{"formula": "zinc-blende InP", "sg": "F-43m", "case": "Nb on In's site", "xc": "DD-RSH-CAM", "zero phonon line (electron capture at charge +1) [eV]": 0.83, "relaxation energy (electron capture at charge +1) [eV]": 0.15, "mean phonon energy (electron capture at charge +1) [meV]": 35, "lower bound on the Huang Rhys factor (electron capture at charge +1)": 4.2, "classical barrier to nonradiative capture (electron capture at charge +1) [eV]": 0.80, "emission peak if radiative (electron capture at charge +1) [eV]": 0.69}
{"formula": "amorphous SiO2 with 4.1 OH per nm²", "case": "etch step (*O)2SiF2 + FNO(g) → (*O)SiF3 + *ONO (FNO breaking the Si-O back bond; once the site has reacted with 1 HF), at the Si that starts bonded to F at 1.57, F at 1.58, O at 1.60 and O at 1.61 Å, whose 1.61 Å bond breaks, 1.45 nm² cell", "xc": "HSE06-D3(BJ)//r2SCAN+rVV10", "remark": "one patch of a glass that a learned potential made; one site of one small amorphous model; the surface is metastable, as it has a lower form", "theoretical gap of the thin slab with its surface states (before the step) [eV]": 7.42, "highest occupied level of the slab (before the step, relative to vacuum) [eV]": -8.96, "lowest unoccupied level of the slab (before the step, relative to vacuum) [eV]": -1.54, "theoretical gap of the thin slab with its surface states (with the products adsorbed) [eV]": 4.98}
{"formula": "gaseous ZrClBr2⁻", "case": "triplet, anion of: dibromochlorozirconium", "xc": "ωB97X-D3(BJ)", "remark": "a ground state's spin is unsure", "Hirshfeld charge on the Zr atom [e]": 0.11, "Hirshfeld charge on the Cl atom [e]": -0.34, "Hirshfeld charge on each Br atom [e]": -0.38, "Hirshfeld spin population on the Zr atom": 1.81, "Hirshfeld spin population on the Cl atom": 0.03, "Hirshfeld spin population on each Br atom": 0.08}
{"formula": "Ti impurity at the bcc-Mo Σ13(510)[001] STGB", "case": "one impurity atom per 0.76 nm²", "xc": "PBEsol", "remark": "the same calculation in r2SCAN missed its lab check", "segregation energy from a substitutional site in bulk Mo (negative if bound) (most stable site) [eV]": -0.06}
{"formula": "Y-doped wurtzite GaN with Y on 16.7% of cation sites", "case": "no applied stress, one quasirandom Ga40Y8N48 supercell, lowest-energy route found for polarity inversion of 48 f.u., path unconstrained", "xc": "PBEsol", "remark": "not checked against measurements", "switching barrier [meV per formula unit]": 85.3}
{"formula": "Sn atom inserted into amorphous Cu50Ta50", "case": "relaxed from the largest voids, site-averaged", "xc": "r2SCAN", "remark": "not checked against measurements; a learned potential made the glass", "solution energy (against bulk Sn) [eV]": 0.53}
{"formula": "low-density amorphous InGaZnO4 (4.75 g/cm³)", "case": "Ga atom (bonded to 4 O at 1.80 to 1.93 Å), defect-free quenched configuration #4", "xc": "HSE06 on r2SCAN geometries", "remark": "such values missed their lab check; a learned potential made the glass", "quadrupole coupling C_Q of ⁷¹Ga [MHz]": 19.2}
{"formula": "Heusler ScPd2In", "sg": "Fm-3m", "case": "r2SCAN structure", "xc": "r2SCAN + SOC", "remark": "the lattice has imaginary phonons at 295 K in one or more functionals", "mean Fermi velocity [×10⁵ m/s]": 7.05}
{"formula": "Mn in the Σ = 5 (210) symmetric tilt boundary of fcc Ir, tilt axis [001]", "case": "on Ir sites, solute coverage 3.03 atoms/nm²", "xc": "LDA", "magnetic moment of the Mn solute [μB]": 3.37}
{"formula": "amorphous InGaZnO_x (In/Ga/Zn molar ratio 10/1/1)", "case": "O atom (neighbours In at 2.12 Å (which has 6 O), In at 2.19 Å (6 O), In at 2.20 Å (6 O)), quenched structure 1, no defects, broadening of 1 eV, energy axis shifted so the ZnO peak matches experiment", "xc": "r2SCAN with a full core hole", "remark": "such values missed their lab check; a learned potential made the glass", "onset of the O K-edge absorption (where the cross-section reaches 0.25 Mb) [eV]": 531.15, "centroid of the O K-edge absorption (over 528 to 548 eV) [eV]": 538.19, "peak energy of the O K-edge absorption (1st of 3 peaks) [eV]": 533.2, "peak energy of the O K-edge absorption (2nd of 3 peaks) [eV]": 536.9, "peak energy of the O K-edge absorption (3rd of 3 peaks) [eV]": 540.3}
{"formula": "a shorted capacitor of tetragonal (P4mm) BaTiO3 (001) between Cr(001) electrodes", "case": "17 cation planes thick, ending in BaO, bcc Cr strained to fit the film, abrupt single-domain model, polarity named as it started, planes counted from the interface that the polarization points away from", "xc": "r2SCAN+rVV10", "remark": "not checked against measurements; the film lost most of its polarization as it relaxed", "out-of-plane polar cation-anion offset in cation plane 13 [Å]": -0.12, "out-of-plane polar cation-anion offset in cation plane 14 [Å]": -0.18, "out-of-plane polar cation-anion offset in cation plane 15 [Å]": -0.20, "out-of-plane polar cation-anion offset in cation plane 16 [Å]": -0.25, "out-of-plane polar cation-anion offset in cation plane 17 [Å]": -0.60}
{"formula": "MoSi2", "sg": "I4/mmm", "case": "Au migration by the vacancy mechanism, on Si's site, paired with a vacancy of Si", "xc": "RPBE on r2SCAN geometries", "remark": "the same calculation in r2SCAN missed its lab check; may not be converged with the cell's size", "activation energy of diffusion at a fixed vacancy concentration [eV]": 0.82}
{"formula": "ZrRhGe", "sg": "Pnma, No. 62", "case": "crystal structure from r2SCAN, cell edges b, a, c in order of increasing length", "xc": "r2SCAN", "mean Fermi velocity [×10⁵ m/s]": 3.24}
{"formula": "ZB AlN:Zn (Zn on 18.8% of cation sites, compensating V_N on 6.25% of N sites)", "case": "fully relaxed, single Al39Zn9N45 SQS", "xc": "LDA", "remark": "not checked against measurements", "energy relative to the wurtzite phase [meV per formula unit]": 74.1}
{"formula": "amorphous Si3N4 surface with 4.3 NH2 nm⁻² and 4.3 NH nm⁻²", "case": "reaction [C5H7O2]* + HfI4 → I* + [C5H7O2]HfI3 at a full inhibitor layer of acetylacetone (enol) (bound by Hacac + NH2* → C5H7O2* + NH3; 3.4 per nm²), less one molecule per cell,, cell footprint 1.16 nm², gas pressure set to 10 Pa", "xc": "transition-state theory on rev-vdW-DF2//r2SCAN+rVV10", "remark": "not checked against measurements; its edge-sharing tetrahedra may be unusually reactive; one patch of a glass that a learned potential made; the slab has a lower form; with estimated vibrations", "log10 of the net rate per site in s⁻¹, ignoring competing reactions (150 °C)": -12.1, "log10 of the net rate per site in s⁻¹, ignoring competing reactions (250 °C)": -8.2, "log10 of the net rate per site in s⁻¹, ignoring competing reactions (350 °C)": -7.0}
{"formula": "gaseous NbOCl⁺", "case": "doublet, cation of: chlorooxoniobium", "xc": "ωB97X-D3(BJ)", "harmonic wavenumber (mode 1 of 3 in ascending order) [cm-1]": 193, "harmonic wavenumber (mode 2 of 3 in ascending order) [cm-1]": 482, "harmonic wavenumber (mode 3 of 3 in ascending order) [cm-1]": 1135}